ZrHfGeSiO₈ [I4̄], (1,1) superlattice
functional: DFT-r2SCAN
remark: doubtful
directional harmonic mean hole mass ⟨1/mh*⟩⁻¹: 1.530 m₀

ZnMgSr₂F₈ [P4/mmm], (1,1) superlattice
functional: DFT-PBEsol
remark: doubtful
directional harmonic mean hole mass ⟨1/mh*⟩⁻¹: 1.977 m₀